Crystal; Space group; Method; Effective mass of electrons [m_0]
AgBSe2; I-42d; PBEsol; 0.37
Hg2Zn3Se2Te3; R3m; r2SCAN; 0.04